At the GGA-PBEsol level, Mg<sub>2</sub>Zr<sub>3</sub>O<sub>8</sub> (magnesium zirconium oxide) [C2/m, monoclinic] shows a Debye temperature from elastic wave velocities of 440.9 K.
At the r²SCAN+rVV10 level, In<sub>2</sub>GaF<sub>5</sub> (indium gallium fluoride) [I4mm, tetragonal] (ε_[110] = -1%, uniaxial) shows an average transverse strain of 0.423 %.
At the r²SCAN level, intermetallic Ba<sub>2</sub>Sr<sub>2</sub>Cu [P4/mmm, tetragonal] shows a ρλ along the c-axis of 28.18 10⁻¹⁶ Ω m².
At the MS1 level, CaZnGe [F-43m] shows a mean density of states in a window of roughly ±0.2 eV centred on E<sub>F</sub> of 0.093 states/eV per atom.
At the rMS-RPBEl level, intermetallic Cu<sub>7</sub>Al [Fm-3m, cubic] shows a V/N of 11.9 Å³ per atom.
According to r²SCAN, CsCl-type InPd has a bulk modulus of 134 GPa.
According to LDA, YVOSe<sub>2</sub> [C2/m, monoclinic] has a net magnetization of 0.40 μ_B/atom.
According to GGA-PBEsol, Ag<sub>2</sub>GaAlO<sub>4</sub> (silver gallium aluminum oxide) [I-4, tetragonal] (remark: doubtful: the gap is so narrow that the bands may be inverted) has a conduction-band effective mass of 0.23 mₑ.
At the r²SCAN level, Al7P5As2 [R3m] shows a conduction-band effective mass of 0.33 mₑ.
According to MACE-MPA-0 (machine-learned potential), α-tantalum hemicarbide (applied [11-20]–[1-100] shear of +1.2%) (remark: without LO-TO splitting) has a highest Γ-point phonon frequency of 579 cm⁻¹.
At the Stillinger-Weber (force field) level, Cd<sub>5</sub>S<sub>3</sub>Te<sub>2</sub> [Imm2, orthorhombic] shows a bulk modulus of 52 GPa.
According to GGA-PBEsol, intermetallic Sc<sub>2</sub>RuAl [Fm-3m, cubic] has a bulk modulus of 120 GPa.